Calculated properties

ωB97X-D3(BJ) predicts that gaseous Ta(NEt2)⁺ (quartet, rearranged, cation of: (diethylamido)tantalum) (remark: a ground state's spin is unsure) has a zero point energy (ZPE) of 3.792 eV.